[DFT-PBEsol] Y-substituted AlN in the layered hexagonal phase, kept flat, with Y at 16.7% cation-site occupancy, epitaxial constraint: wurtzite-phase (0001), biaxial strain +3%, single quasirandom configuration, Al40Y8N48 (remark: not checked against measurements): lattice constant a = 3.327 Å, lattice constant c = 4.464 Å
[PBE0-D3(BJ)//ωB97X-D3(BJ)] gas-phase dissociative ionization e⁻ + NiCl2(py) → NiCl2 + pyridine⁺ + 2 e⁻, py: pyridine (remark: not checked against measurements): thermochemical threshold energy at 0 K = 10.34 eV
[DFT-HSE06] interstitial O in amorphous In-Ga-Zn-O with an In:Ga:Zn atomic ratio of 3:1:1, at a site where it rests at charge 0 as a peroxide ion, with O bonded to Zn at 2.00 Å, In at 2.19 Å, In at 2.21 Å, and O bonded to In at 2.33 Å, In at 2.42 Å, Zn at 2.50 Å, In at 2.55 Å (remark: a learned potential made the glass; not checked against measurements, and a related check on crystals missed; a single hole may be bound too weakly; one site in one model): transition level below conduction band (0/-1) = 0.58 eV, transition level below conduction band (-1/-2) = 0.87 eV, transition level above valence band (0/-1) = 1.54 eV, transition level above valence band (-1/-2) = 1.25 eV
[r2SCAN+rVV10//rev-vdW-DF2] an adlayer of atomic I on Sc/Si-terminated ScSi(010) (axes c < a < b), 1.16 nm² cell (remark: not checked against measurements; the program warned about an electronic state): mean formation energy per adsorbate (6.0 per nm², against I2(g)) = -2.47 eV, mean formation energy per adsorbate (6.9 per nm², against I2(g)) = -2.35 eV
[RPBE//rev-vdW-DF2] the reaction TaBr2* + H* → TaBr* + HBr* on Al-terminated Al3Ta(110): activation barrier from the separately adsorbed reactants = 1.65 eV
[r2SCAN ΔSCF on r2SCAN+rVV10 geometries] OH-terminated α-cristobalite SiO2(101) bearing 4.9 single Si–OH groups per square nanometer, Mo atom (in CHCl3MoO2; bonded to 2 O and 3 Cl, and to O of the surface) of the adsorbed product of the step O-MoCl4* + HCOOH → O-MoCl3(O2CH)* + HCl (earlier: MoCl5 binds at O-H and loses Cl as HCl), at a coverage of 0.61/nm² (remark: its lab check passed, but had no case like this; its calibration, in a metal, may not carry over; the product may have lower forms; less sure, as electrons probably drifted into a level that the hole pulls down; about the mean of a spin-split line; functionals disagree widely; less sure for a transition metal in a compound): core-level Mo 3d5/2 binding energy (from the vacuum level of the adsorbate-free surface, calibrated to one measured line) = 238.70 eV
[PBE0-D3(BJ)] gaseous TiHF3: dipole moment = 0.18 D, HOMO energy = -9.75 eV, calculated HOMO-LUMO gap = 6.80 eV, zero-point energy = 35.3 kJ/mol, standard entropy at 298 K = 299 J/(mol K), harmonic wavenumber of the strongest infrared band = 821 cm-1
[DFT-PBEsol] rutile-type TiO2 with 1 Er and 1 Ta substituted on the Ti sublattice per 8-formula-unit cell, lowest in energy of the arrangements tried, relaxed to σij = 0, Cm space group, indexed on the ideal rutile cell with a ≤ b (remark: the same calculation in r2SCAN+rVV10 missed its lab check; the cell is polar, so this may be a frozen ferroelectric's response; undoped rutile TiO2 comes out much too soft): soft-mode frequency along a = 19 cm-1, soft-mode frequency along b = 19 cm-1, soft-mode frequency along c = 83 cm-1, soft-mode share of the ionic permittivity along a = 0.67, soft-mode share of the ionic permittivity along b = 0.67, soft-mode share of the ionic permittivity along c = 0.45
[optB88-vdW//rev-vdW-DF2] MoO2Cl adsorbed on Si-terminated Mo3Si(110) (remark: the same calculation in rev-vdW-DF2 missed its lab check): adsorption energy (negative if bound) = -4.26 eV, formation energy (against Mo(s), HCl(g), H2O(g) and H2(g)) = -2.80 eV
[HSE06 on r2SCAN+rVV10 geometries] monoclinic (P21/c) ZrO2 with Sc on 6.25% of the cation sites and Nb on 6.25% of the cation sites, stress-free, one quasi-random Zr28Sc2Nb2O64 cell (remark: not checked against measurements): highest filled level relative to the polar Pca21 phase's (aligned at the anions) = -0.01 eV, lowest empty level relative to the polar Pca21 phase's (aligned at the anions) = -0.10 eV
[DFT-PBEsol] Cu4KS3 (P4/mmm, #123), after r2SCAN structural relaxation: mean Fermi velocity = 2.90 ×10⁵ m/s
[PBEsol on HSE06 geometries] diamond cubic Si, (Au_Si–B_Si) defect complex, Q = 0, S = 1, ~C1 (remark: the ground state is unsure): net spin on all the Au atoms = 0.26 electrons, net spin on all the B atoms = 0.24 electrons, net spin on all the Si atoms = 1.49 electrons
[r2SCAN+rVV10] clean Mo(110), trimethylamine adsorbed, 1.12 nm² supercell: molecular adsorption energy (negative if bound) = -1.35 eV
[DFT-r2SCAN] (111)-oriented ZnS surface (F-43m, #216), 18.7 Å thick slab, stepped cut, 7.63 × 7.63 Å surface cell, γ = 60°, S atom 0.15 Å below the topmost atom on one of the two faces (remark: may depend on the slab's thickness): Bader charge = -0.95 e, shortest S-Zn distance = 2.343 Å
[RPBE//rev-vdW-DF2] reaction Ru(CH3)Cp(CO)2(g) + CH3OH(g) → Ru(s) + CpH(g) + HCHO(g) + 2 CO(g) + CH4(g) (remark: this method missed its lab check, putting depositions too far uphill): electronic reaction energy = 1.78 eV, reaction free energy with each gas at 1 bar (200 °C) = -0.51 eV, reaction free energy with each gas at 1 bar (300 °C) = -0.93 eV, reaction free energy with each gas at 1 bar (400 °C) = -1.34 eV
[DFT-HSE06] monoclinic HfO2, (N_O–H_i) defect complex, charge +1, spin 1/2, on the O site with 3 Hf at a mean 2.08 Å, about C1 symmetry, nucleus: N with 1 H at 1.03 Å and 3 Hf at 2.17 to 2.50 Å, part of the defect and with the most spin (remark: this charge is never the stable one; the sign means little, as η is near 1): quadrupole coupling eQVzz/h of ¹⁴N = 4.92 MHz, field-gradient asymmetry η = 0.90